DFT results

We ran PBEsol on InAuSb2 (P3m1) and found that its lattice parameter a is 4.272 Å, its lattice parameter c is 7.804 Å, its crystallographic density D$_{x}$ is 7.476 g/cm³ and its avg. NN distance r$_{NN}$ is 2.693 Å. We ran PBEsol on tetragonal KLaZr$_{2}$Se$_{6}$ (potassium lanthanum zirconium selenide) (#123) (under 6 GPa pressure) and found that its lattice parameter a is 5.022 Å, its lattice parameter c is 10.10 Å, its crystallographic density D$_{x}$ is 5.438 g/cm³, its avg. NN distance r$_{NN}$ is 2.709 Å, its shortest K nearest-neighbour distance is 3.551 Å and its longest K–X distance (X = first-shell neighbor) is 3.828 Å. We ran PBE on rhombohedral Ti$_{2}$V$_{6}$C$_{5}$ (titanium vanadium carbide) (#166) and found that its lattice parameter a is 5.904 Å and its lattice parameter c is 14.08 Å. We ran PBEsol on rhombohedral Sc$_{2}$GaAlS$_{6}$ (scandium gallium aluminum sulfide) (#146) (uniaxial strain ∥ [0001]: +2%) and found that its lattice parameter a is 6.258 Å, its lattice parameter c is 17.12 Å, its crystallographic density D$_{x}$ is 3.251 g/cm³, its avg. NN distance r$_{NN}$ is 2.411 Å, its shortest Ga nearest-neighbour distance is 2.382 Å and its longest Ga–X distance (X = first-shell neighbor) is 2.649 Å. When tetragonal NdCuMnSn$_{2}$ intermetallic (#129) is calculated with PBE, the lattice parameter a is 4.425 Å and the lattice parameter c is 11.21 Å. When rhombohedral Sn$_{3}$PbO$_{4}$ (tin lead oxide) (#160) (under 1 GPa pressure) is calculated with rev-vdW-DF2, the lattice parameter a is 3.863 Å, the lattice parameter c is 38.15 Å, the crystallographic density D$_{x}$ is 6.339 g/cm³, the avg. NN distance r$_{NN}$ is 2.210 Å and the ⟨d$_{NN}$⟩ (Pb site, 4-fold coordination) is 2.341 Å. When monoclinic Cd$_{7}$HgS$_{8}$ (cadmium mercury sulfide) (#8) ((010) biaxial strain, ε = -1%) is calculated with PBEsol, the lattice parameter a is 13.33 Å, the b is 8.363 Å, the lattice parameter c is 7.088 Å, the crystallographic density D$_{x}$ is 5.228 g/cm³, the avg. NN distance r$_{NN}$ is 2.518 Å and the shortest Hg nearest-neighbour distance is 2.539 Å. When monoclinic Y$_{4}$Sc$_{3}$InN$_{8}$ (yttrium scandium indium nitride) (#10) (uniaxial strain ∥ [001]: -1%) is calculated with PBEsol, the lattice parameter a is 5.739 Å, the b is 3.332 Å, the lattice parameter c is 10.88 Å, the crystallographic density D$_{x}$ is 5.800 g/cm³, the avg. NN distance r$_{NN}$ is 2.308 Å and the shortest N nearest-neighbour distance is 2.267 Å.